Computed values

| Compound | System | Theory | Remark | O K-edge absorption onset shift relative to the same atom without the defect [eV] | Shift in the center of gravity of the O K-edge absorption relative to the same atom without the defect [eV] |
|---|---|---|---|---|---|
| a-InGaZnO (In:Ga:Zn = 2:1:2) | O atom (neighbours Zn at 1.93 Å (which has 4 O), In at 2.09 Å (5 O), In at 2.14 Å (6 O); 2.01 Å from the defect) at an O vacancy (charge +2; the missing O was bonded to 2 In and 2 Zn; nearest metals Zn at 1.8 Å, In at 2.3 Å, Zn at 2.9 Å, In at 2.9 Å and Zn at 3.2 Å) | r2SCAN with half a core hole | such values missed their lab check; a learned potential made the glass | 0.05 | -0.16 |